DFT results

According to PW91, the (100) facet of Pb4S2SeTe (C2/m) (14.1 Å thick layer) has an ionization potential of 5.32 eV.